Relaxed structures from a DFT study of Au on Al's site in Al4Sb3As (P-43m)

They can include metastable forms and reference structures, such as a clean host or a free molecule. Learned potentials proposed many of the starting structures, and made any amorphous part.

A periodic cell (Al23As6AuSb18, charge -2), relaxed in HSE06:
48
Lattice="-6.0351 -6.0351 6.0351 -6.0351 6.0351 6.0351 -6.0351 0 -12.0703" pbc="T T T"
Al -10.559 -1.446 -7.487
Al -7.469 1.511 -7.524
As -6.031 0.017 -6.07
Sb -9.07 -3.011 -6.016
Sb -9.062 3.02 -6.035
Au -10.686 -4.653 -4.647
Al -7.497 -1.442 -4.647
Al -4.584 1.444 -4.624
Al -10.622 1.458 -4.59
Al -13.507 -1.45 -4.533
Sb -3.031 -0.006 -3.053
Sb -12.041 -3.006 -3.027
Sb -6.073 -3.013 -3.02
Sb -15.097 0.01 -2.995
Sb -9.06 -0.014 -3.026
Sb -12.069 3.021 -3.031
Sb -6.025 2.998 -3.03
Al -4.585 -1.474 -1.475
Al -10.678 -1.435 -1.451
Al -7.498 1.44 -1.467
Al -10.587 4.591 -1.475
Al -13.544 1.51 -1.426
Sb -9.053 -3.007 -0.025
As -12.098 0.02 0.025
As -6.037 -0.018 -0.021
Sb -9.074 2.985 0.008
Al -7.488 -1.467 1.448
Al -4.568 1.429 1.412
Al -7.492 4.548 1.446
Al -13.553 -1.438 1.493
Al -10.647 1.445 1.475
Sb -6.034 -3.012 3.032
Sb -15.098 0.012 3.021
Sb -9.061 -0.012 3.021
Sb -2.994 0.014 2.984
Sb -6.024 2.972 2.986
Al -7.482 -4.631 4.572
Al -10.616 -1.476 4.594
Al -13.54 1.4 4.576
Al -7.483 1.436 4.586
Al -4.617 4.567 4.575
Sb -9.024 -3.022 6.031
As -12.07 -0.02 6.05
As -6.031 -0.011 6.03
Sb -9.083 2.98 6.034
As -6.096 5.96 5.961
Al -7.485 4.57 7.44
Al -10.638 1.428 7.508

A periodic cell (Al23As6AuSb18), relaxed in HSE06:
48
Lattice="-6.0351 -6.0351 6.0351 -6.0351 6.0351 6.0351 -6.0351 0 -12.0703" pbc="T T T"
Sb -9.076 -0.037 -9.01
Al -10.603 -1.552 -7.417
Al -7.585 1.458 -7.41
Sb -8.934 -3.165 -6.041
As -12.047 -0.051 -6.004
As -6.094 0.014 -6.015
Sb -9.117 3.086 -6.002
Au -10.683 -4.703 -4.64
Al -13.462 -1.559 -4.564
Al -7.479 -1.507 -4.579
Al -10.615 1.443 -4.577
Al -4.635 1.481 -4.599
Sb -3.077 0.003 -3.073
Sb -12.044 3.083 -3.074
Sb -15.028 -0.05 -3.02
Sb -9.057 -0.038 -3.031
Sb -12.077 -3.146 -2.904
Al -13.419 1.434 -1.527
Al -7.5 1.454 -1.484
Al -10.667 4.698 -1.488
Al -10.601 -1.502 -1.444
Al -4.566 -1.44 -1.44
As -0.121 0.018 -0.133
Sb -9.06 3.077 -0.068
As -12.013 0.015 -0.028
As -6.039 0.018 -0.019
Sb -9.028 -3.001 0.052
Al -1.466 -1.402 1.411
Al -13.543 -1.347 1.41
Al -10.587 1.481 1.432
Al -7.495 4.587 1.444
Al -7.454 -1.423 1.471
Al -4.593 1.428 1.463
Sb -12.116 -2.955 3.001
Sb -6.022 -3.031 3.015
Sb -9.037 0.022 3.024
Sb -12.024 3.024 3.033
Sb -6.051 3.004 3.008
Sb -15.011 0.178 3.083
Al -7.565 -4.576 4.497
Al -10.613 -1.441 4.589
Al -7.461 1.432 4.617
Al -13.416 1.522 4.692
Sb -9.063 -3.036 6.03
Sb -9.046 3.01 6.045
As -12.032 -0.005 6.076
Al -10.568 1.433 7.515
Al -10.67 -1.415 10.595

A periodic cell (Al23As6AuSb18, charge +2), relaxed in DD-RSH-CAM:
48
Lattice="-6.0351 -6.0351 6.0351 -6.0351 6.0351 6.0351 -6.0351 0 -12.0703" pbc="T T T"
Sb -9.097 -0.077 -8.988
Al -7.516 1.389 -7.483
Al -10.695 -1.532 -7.377
Sb -9.06 3.051 -6.064
As -12.064 0.025 -6.011
As -6.019 0.039 -6.042
Sb -8.922 -3.041 -5.931
Au -10.677 -4.736 -4.74
Al -10.592 1.458 -4.572
Al -4.595 1.504 -4.596
Al -7.377 -1.407 -4.535
Sb -3.072 0.004 -3.056
Sb -12.089 -3.028 -3.02
Sb -15.049 -0.048 -2.964
Sb -9.002 0.019 -3.029
Sb -12.061 3.042 -3.015
Al -10.502 -1.484 -1.479
Al -10.653 4.68 -1.506
Al -4.564 -1.439 -1.428
Al -13.435 1.391 -1.436
Al -7.455 1.47 -1.449
Sb -9.027 3.096 -0.071
Sb -8.992 -3.033 0.019
As -11.965 -0.022 -0.036
As -6.025 0.007 0.001
As -0.229 -0.049 -0.033
Al -13.466 -1.427 1.349
Al -10.548 1.474 1.41
Al -7.49 4.622 1.445
Al -7.434 -1.445 1.461
Al -4.611 1.431 1.501
Sb -6.027 -3.076 3.044
Sb -12.084 -2.96 3.016
Sb -9.018 0 2.999
Sb -14.969 0.124 2.998
Sb -11.982 3.02 3.007
Sb -6.071 3.032 3.019
Al -7.59 -4.576 4.544
Al -10.606 -1.424 4.581
Al -7.485 1.45 4.591
Al -13.389 1.512 4.636
Al -4.645 4.616 4.619
Sb -9.102 -3.03 6.049
Sb -9.087 2.964 6.039
As -12.042 -0.013 6.054
Al -7.481 -1.465 7.408
Al -10.6 1.407 7.503
Al -7.58 4.509 7.51

A periodic cell (Al23As6AuSb18, charge +1, net moment 1 μB), relaxed in DD-RSH-CAM:
48
Lattice="-6.0351 -6.0351 6.0351 -6.0351 6.0351 6.0351 -6.0351 0 -12.0703" pbc="T T T"
Sb -9.072 -0.053 -9.012
Al -10.665 -1.519 -7.416
Al -7.539 1.421 -7.447
Sb -8.962 -3.085 -6
As -12.061 -0.002 -6.013
As -6.072 0.016 -6.018
Sb -9.083 3.065 -6.035
Au -10.691 -4.771 -4.675
Al -13.472 -1.516 -4.618
Al -10.611 1.457 -4.574
Al -4.63 1.491 -4.595
Al -7.456 -1.461 -4.54
Sb -3.084 0.001 -3.074
Sb -15.036 -0.059 -3.004
Sb -9.043 0.002 -3.019
Sb -12.074 3.062 -3.039
Sb -12.049 -3.07 -2.95
Al -13.451 1.403 -1.474
Al -7.481 1.469 -1.464
Al -10.676 4.677 -1.482
Al -10.56 -1.468 -1.434
Al -4.573 -1.435 -1.436
As -0.147 -0.028 -0.134
Sb -9.048 3.086 -0.062
Sb -9.023 -3.01 0.047
As -12.005 0.01 -0.014
As -6.04 0.011 -0.014
Al -13.524 -1.377 1.392
Al -1.487 -1.448 1.42
Al -10.578 1.486 1.433
Al -7.491 4.603 1.445
Al -7.452 -1.429 1.468
Al -4.6 1.423 1.463
Sb -6.027 -3.047 3.021
Sb -12.107 -2.949 3.012
Sb -9.036 0.016 3.018
Sb -12.021 3.021 3.03
Sb -6.056 3.002 2.992
Sb -14.996 0.148 3.076
Al -7.575 -4.585 4.504
Al -10.61 -1.434 4.593
Al -7.477 1.451 4.598
Al -4.635 4.588 4.559
Al -13.411 1.517 4.688
Sb -9.067 -3.039 6.035
Sb -9.068 2.997 6.038
As -12.032 -0.005 6.075
Al -10.574 1.426 7.513

A periodic cell (Al23As6AuSb18, net moment 2 μB), relaxed in DD-RSH-CAM:
48
Lattice="-6.0351 -6.0351 6.0351 -6.0351 6.0351 6.0351 -6.0351 0 -12.0703" pbc="T T T"
Sb -9.044 -0.02 -9.043
Al -7.468 1.451 -7.505
Al -10.632 -1.46 -7.449
Sb -9.047 3.03 -6.051
Sb -9.031 -2.995 -5.972
As -12.065 0.02 -6.027
As -6.032 0.027 -6.038
Au -10.714 -4.696 -4.692
Al -13.486 -1.461 -4.594
Al -7.455 -1.418 -4.568
Al -10.608 1.467 -4.574
Al -4.592 1.479 -4.594
Sb -12.003 -2.995 -3.001
Sb -6.023 -3.01 -3.011
Sb -15.066 -0.024 -2.993
Sb -9.037 0.02 -3.011
Sb -3.05 0.002 -3.049
Sb -12.086 3.028 -3.013
Al -10.642 4.622 -1.471
Al -10.585 -1.421 -1.424
Al -4.578 -1.449 -1.449
Al -13.521 1.449 -1.419
Al -7.475 1.465 -1.447
Sb -9.028 -3.005 0.016
As -12.051 0.019 0.014
As -6.029 -0.002 -0.006
Sb -9.056 3.044 -0.023
Al -13.532 -1.416 1.435
Al -4.575 1.429 1.446
Al -7.491 4.587 1.448
Al -7.459 -1.448 1.466
Al -10.604 1.471 1.457
Sb -12.079 -2.987 3.02
Sb -6.025 -3.034 3.038
Sb -9.043 0 3.017
Sb -15.064 0.066 3.041
Sb -6.042 2.989 2.984
Al -7.515 -4.615 4.557
Al -10.606 -1.447 4.596
Al -13.48 1.463 4.621
Al -7.485 1.452 4.582
Al -4.615 4.554 4.559
As -6.139 5.936 5.941
Sb -9.038 -3.029 6.036
Sb -9.083 2.983 6.033
As -12.056 -0.008 6.058
Al -10.608 1.425 7.51
Al -7.518 4.55 7.462

A periodic cell (Al23As6AuSb18, charge -1, net moment 1 μB), relaxed in DD-RSH-CAM:
48
Lattice="-6.0351 -6.0351 6.0351 -6.0351 6.0351 6.0351 -6.0351 0 -12.0703" pbc="T T T"
Sb -9.045 -0.011 -9.043
Al -7.517 1.495 -7.467
Al -10.574 -1.492 -7.438
Sb -8.977 -3.063 -6.01
As -12.055 -0.026 -6.016
As -6.054 0.033 -6.038
Sb -9.089 3.048 -6.018
Au -10.703 -4.647 -4.655
Al -7.471 -1.45 -4.605
Al -10.617 1.452 -4.579
Al -4.599 1.472 -4.606
Al -13.48 -1.492 -4.536
Sb -3.048 0.002 -3.056
Sb -6.026 -3.002 -3.006
Sb -15.068 -0.012 -3.002
Sb -9.053 -0.017 -3.02
Sb -12.061 3.047 -3.05
Sb -12.051 -3.044 -2.945
Al -13.483 1.477 -1.466
Al -7.491 1.452 -1.468
Al -10.644 4.649 -1.481
Al -4.57 -1.453 -1.45
Al -10.637 -1.448 -1.432
Sb -9.034 -2.993 0.017
As -12.049 0.033 0.007
As -6.032 0.002 -0.016
Sb -9.065 3.043 -0.036
Al -13.536 -1.398 1.436
Al -1.464 -1.446 1.406
Al -4.571 1.427 1.437
Al -7.49 4.572 1.446
Al -7.46 -1.443 1.467
Al -10.612 1.476 1.457
Sb -12.084 -2.99 3.008
Sb -6.023 -3.019 3.039
Sb -9.046 0.007 3.022
Sb -15.045 0.074 3.046
Sb -6.036 2.981 2.989
Al -7.506 -4.617 4.554
Al -10.608 -1.456 4.597
Al -7.467 1.434 4.604
Al -13.479 1.467 4.631
Al -4.628 4.58 4.561
As -6.118 5.97 5.939
Sb -9.031 -3.027 6.037
Sb -9.069 2.986 6.042
As -12.054 -0.01 6.059
Al -10.611 1.432 7.515

A periodic cell (Al23As6AuSb18, charge -2), relaxed in DD-RSH-CAM with forces of up to 0.11 eV/Å left:
48
Lattice="-6.0351 -6.0351 6.0351 -6.0351 6.0351 6.0351 -6.0351 0 -12.0703" pbc="T T T"
Al -10.559 -1.445 -7.486
Al -7.468 1.51 -7.523
As -6.031 0.017 -6.07
Sb -9.07 -3.011 -6.016
Sb -9.062 3.02 -6.035
Au -10.687 -4.654 -4.648
Al -7.496 -1.442 -4.648
Al -4.584 1.444 -4.624
Al -10.623 1.457 -4.591
Al -13.506 -1.449 -4.534
Sb -3.031 -0.006 -3.053
Sb -12.041 -3.006 -3.027
Sb -6.073 -3.013 -3.02
Sb -15.097 0.01 -2.995
Sb -9.06 -0.014 -3.026
Sb -12.069 3.021 -3.031
Sb -6.025 2.998 -3.03
Al -4.586 -1.473 -1.474
Al -7.497 1.439 -1.466
Al -10.588 4.592 -1.474
Al -10.679 -1.434 -1.45
Al -13.543 1.509 -1.425
Sb -9.053 -3.007 -0.025
As -12.098 0.02 0.025
As -6.037 -0.018 -0.021
Sb -9.074 2.985 0.008
Al -7.487 -1.466 1.448
Al -4.569 1.428 1.411
Al -7.492 4.549 1.445
Al -13.552 -1.437 1.492
Al -10.648 1.444 1.474
Sb -6.034 -3.012 3.032
Sb -15.098 0.012 3.021
Sb -9.061 -0.012 3.021
Sb -2.994 0.014 2.984
Sb -6.024 2.972 2.986
Al -7.481 -4.632 4.573
Al -10.617 -1.475 4.595
Al -13.539 1.399 4.576
Al -7.482 1.435 4.587
Al -4.618 4.568 4.575
Sb -9.024 -3.022 6.031
As -12.07 -0.02 6.05
As -6.031 -0.011 6.03
Sb -9.083 2.98 6.034
As -6.096 5.96 5.961
Al -7.484 4.57 7.439
Al -10.639 1.428 7.507

A periodic cell (Al23As6AuSb18), relaxed in DD-RSH-CAM:
48
Lattice="-6.0351 -6.0351 6.0351 -6.0351 6.0351 6.0351 -6.0351 0 -12.0703" pbc="T T T"
Sb -9.076 -0.038 -9.011
Al -10.604 -1.551 -7.416
Al -7.587 1.458 -7.408
Sb -8.928 -3.161 -6.044
As -12.047 -0.051 -6.004
As -6.094 0.016 -6.015
Sb -9.12 3.088 -6.002
Au -10.681 -4.708 -4.639
Al -13.46 -1.559 -4.564
Al -7.477 -1.505 -4.58
Al -10.616 1.441 -4.577
Al -4.637 1.482 -4.601
Sb -3.08 0.003 -3.076
Sb -12.044 3.084 -3.076
Sb -15.028 -0.051 -3.019
Sb -9.057 -0.039 -3.031
Sb -12.079 -3.142 -2.899
Al -13.416 1.434 -1.528
Al -7.5 1.453 -1.484
Al -10.669 4.699 -1.487
Al -10.602 -1.5 -1.442
Al -4.566 -1.439 -1.438
As -0.125 0.014 -0.137
Sb -9.059 3.078 -0.069
As -12.012 0.016 -0.027
As -6.039 0.018 -0.02
Sb -9.027 -3 0.052
Al -1.467 -1.402 1.407
Al -13.542 -1.346 1.409
Al -10.588 1.482 1.432
Al -7.495 4.588 1.444
Al -7.453 -1.421 1.471
Al -4.592 1.427 1.461
Sb -12.117 -2.953 3.002
Sb -6.022 -3.031 3.016
Sb -9.037 0.024 3.024
Sb -12.024 3.025 3.034
Sb -6.052 3.002 3.005
Sb -15.005 0.173 3.09
Al -7.567 -4.579 4.495
Al -10.613 -1.441 4.59
Al -7.46 1.432 4.619
Al -13.413 1.521 4.695
Sb -9.062 -3.036 6.03
Sb -9.048 3.008 6.045
As -12.031 -0.006 6.077
Al -10.569 1.431 7.517
Al -10.674 -1.416 10.594

A periodic cell (Al23As6AuSb18, charge -1, net moment 1 μB), relaxed in HSE06:
48
Lattice="-6.0351 -6.0351 6.0351 -6.0351 6.0351 6.0351 -6.0351 0 -12.0703" pbc="T T T"
Sb -9.037 0.001 -9.062
Al -10.556 -1.485 -7.463
Al -7.508 1.487 -7.468
Sb -8.994 -3.051 -6.017
As -12.04 -0.028 -6.025
As -6.063 0.032 -6.018
Sb -9.087 3.052 -6.025
Au -10.697 -4.628 -4.671
Al -7.489 -1.455 -4.602
Al -10.61 1.46 -4.576
Al -4.609 1.482 -4.594
Al -13.458 -1.503 -4.55
Sb -3.053 0.009 -3.051
Sb -12.066 3.048 -3.052
Sb -6.043 -3.007 -3.001
Sb -15.057 -0.02 -3.01
Sb -9.061 -0.019 -3.012
Sb -12.027 -3.058 -2.943
Al -4.574 -1.457 -1.452
Al -13.498 1.489 -1.469
Al -7.504 1.456 -1.459
Al -10.663 4.639 -1.461
Al -10.639 -1.444 -1.417
Sb -9.038 -2.985 0.036
As -12.07 0.036 0.012
As -6.034 0.005 -0.017
Sb -9.081 3.041 -0.021
Al -13.563 -1.38 1.446
Al -4.568 1.435 1.427
Al -7.502 4.576 1.449
Al -7.455 -1.442 1.476
Al -10.626 1.468 1.466
Sb -12.103 -2.979 3.017
Sb -6.01 -3.027 3.031
Sb -9.049 0.008 3.024
Sb -6.038 2.981 2.982
Sb -15.095 0.081 3.063
Al -7.491 -4.62 4.553
Al -10.609 -1.455 4.598
Al -7.461 1.43 4.601
Al -13.506 1.47 4.634
Al -4.625 4.579 4.55
As -6.107 5.967 5.943
Sb -9.022 -3.029 6.031
Sb -9.068 2.981 6.036
As -12.066 -0.012 6.056
Al -7.497 4.588 7.432
Al -10.608 1.419 7.503

A periodic cell (Al23As6AuSb18, charge -1, net moment 1 μB), relaxed in DD-RSH-CAM with forces of up to 0.13 eV/Å left:
48
Lattice="-6.0351 -6.0351 6.0351 -6.0351 6.0351 6.0351 -6.0351 0 -12.0703" pbc="T T T"
Sb -9.033 0.003 -9.067
Al -10.549 -1.485 -7.463
Al -7.51 1.492 -7.465
Sb -8.983 -3.059 -6.022
As -12.042 -0.032 -6.031
As -6.07 0.041 -6.014
Sb -9.09 3.048 -6.021
Au -10.696 -4.641 -4.668
Al -7.494 -1.452 -4.606
Al -10.613 1.457 -4.576
Al -4.614 1.491 -4.597
Al -13.446 -1.505 -4.545
Sb -3.055 0.012 -3.051
Sb -12.064 3.047 -3.056
Sb -6.05 -3.007 -3.004
Sb -15.056 -0.026 -3.014
Sb -9.066 -0.016 -3.012
Sb -12.021 -3.063 -2.927
Al -4.575 -1.462 -1.458
Al -13.498 1.495 -1.477
Al -7.502 1.454 -1.457
Al -10.678 4.641 -1.456
Al -10.645 -1.433 -1.412
Sb -9.041 -2.977 0.036
As -6.029 0.005 -0.02
As -12.073 0.051 0.014
Sb -9.083 3.038 -0.021
Al -13.564 -1.376 1.436
Al -4.562 1.435 1.418
Al -7.504 4.578 1.449
Al -7.448 -1.44 1.476
Al -10.628 1.468 1.474
Sb -12.109 -2.973 3.017
Sb -6.006 -3.029 3.032
Sb -9.046 0.007 3.026
Sb -6.038 2.981 2.975
Sb -15.091 0.076 3.077
Al -4.625 4.573 4.548
Al -7.486 -4.624 4.554
Al -10.606 -1.455 4.6
Al -7.458 1.431 4.6
Al -13.504 1.475 4.643
As -6.111 5.955 5.942
Sb -9.015 -3.022 6.028
Sb -9.072 2.976 6.033
As -12.065 -0.017 6.058
Al -7.5 4.581 7.429
Al -10.61 1.412 7.502

A periodic cell (Al23As6AuSb18, charge -1, atomic moments summing to 0.5 μB), relaxed in r2SCAN+rVV10 with forces of up to 0.11 eV/Å left:
48
Lattice="-6.0351 -6.0351 6.0351 -6.0351 6.0351 6.0351 -6.0351 0 -12.0703" pbc="T T T"
Sb -9.034 -0.001 -9.059
Al -10.557 -1.488 -7.454
Al -7.504 1.493 -7.466
Sb -8.985 -3.068 -6.013
As -12.045 -0.031 -6.028
As -6.069 0.04 -6.016
Sb -9.086 3.047 -6.02
Au -10.703 -4.631 -4.677
Al -7.49 -1.451 -4.603
Al -10.614 1.455 -4.579
Al -4.613 1.484 -4.596
Al -13.449 -1.5 -4.543
Sb -3.047 0.009 -3.05
Sb -12.062 3.045 -3.052
Sb -6.048 -3.008 -3.001
Sb -15.059 -0.02 -3.013
Sb -9.066 -0.017 -3.01
Sb -12.021 -3.067 -2.944
Al -4.576 -1.457 -1.455
Al -13.495 1.487 -1.47
Al -7.5 1.453 -1.455
Al -10.674 4.656 -1.465
Al -10.65 -1.44 -1.416
Sb -9.041 -2.983 0.035
As -12.07 0.044 0.013
As -6.03 0.005 -0.017
Sb -9.086 3.042 -0.025
Al -13.56 -1.376 1.436
Al -4.563 1.432 1.42
Al -7.499 4.578 1.444
Al -7.45 -1.439 1.474
Al -10.63 1.467 1.468
Sb -12.108 -2.977 3.014
Sb -6.007 -3.029 3.035
Sb -9.048 0.007 3.026
Sb -15.095 0.088 3.048
Sb -6.034 2.984 2.979
Al -7.484 -4.622 4.563
Al -10.611 -1.453 4.601
Al -7.456 1.432 4.602
Al -13.508 1.468 4.636
Al -4.622 4.579 4.555
As -6.105 5.959 5.947
Sb -9.017 -3.02 6.032
Sb -9.069 2.981 6.036
As -12.067 -0.014 6.057
Al -7.494 4.586 7.434
Al -10.612 1.414 7.499
